DFT results

## antipolar orthorhombic HfO2 (Pbca) with La substituting 12.5% of cation sites and 3.12% compensating O-site vacancies, dopants ordered plane by plane into adjacent cation planes perpendicular to the polar phase's c axis, Hf28La4O62 periodic cell, no epitaxial constraint, relaxed lattice
DFT-LDA results
remark: not checked against measurements; the polar phase is strongly distorted
energy relative to the polar Pca21 phase: -11.5 meV per formula unit